Computed values

bare (100) face of TiN, reaction MoO2Cl2 → MoO2Cl* + Cl* at a full inhibitor layer of pivalic acid (bound by tBuCOOH → C5H9O2* + ½ H2; 3.9 per nm²), in-plane cell area 1.78 nm² by rev-vdW-DF2//r2SCAN+rVV10 (remark: not checked against measurements; its electronic state is in doubt; the adsorbed precursor is ionized, so this holds only at about one per cell; the reference layer relaxed to a lower form) => activation energy from the adsorbed state 2.12 eV
stepped silicon (001)-(2×1) surface, rebonded SB edge structure, all other surface sites capped by H, reaction GeH4(g) → GeH3* + H* (dissociative adsorption) at the two atoms of the upper terrace's last dimer (bare Si and bare Si), in-plane supercell area 4.73 nm² by rev-vdW-DF2//r2SCAN+rVV10 (remark: r2SCAN+rVV10 missed its lab check on barriers) => activation barrier relative to the adsorbed state 0.26 eV, TS energy vs. separated reactants 0.05 eV, activation energy for the back reaction 2.25 eV, E_a,overall (largest energy increase from any state to a later one) 0.26 eV
non-crystalline HfO2 with 6.7 F atoms per square nanometre, ligand transfer F* + SiCl2(CH3)2 → Cl* + SiFCl(CH3)2, which hands Cl to a top Hf atom (originally bonded to 5 F and 1 O), 1.19 nm² slab cell by ωB97M-V//r2SCAN+rVV10 (remark: r2SCAN+rVV10 missed its lab check on barriers; a higher saddle may lie on the way; one patch of a glass that a learned potential made; the barrier may be largely the molecule's release from another site; the surface is metastable, as it has a lower form) => activation barrier relative to the adsorbed state 1.15 eV, E_TS relative to the separated reactants 0.09 eV, reverse reaction barrier with the products still adsorbed 0.99 eV, E_a,overall (largest rise from any state to a later one, incl. desorption) 1.15 eV
amorphous-phase HfSiO4, reaction Hf-O + H2O → Hf-OH + H-O of one molecule with one Hf-O bond, for a single typical 2.24 Å bond, target Hf 6-fold coordinated by O, leaving O attached to 1 Si and 2 Hf at 104° and 127° to the bond by rev-vdW-DF2 on r2SCAN+rVV10 geometries (remark: barely checked against measurements; a learned potential made the glass; other bonds change too; probably about 0.2 eV too low, to judge by coupled cluster on molecules; the search is unsure in glasses with a metal; includes the molecule's move from another atom, where it may react more easily; the attacked bond doesn't fully break) => E_TS − E(lowest state of the molecule beside the bond) 1.17 eV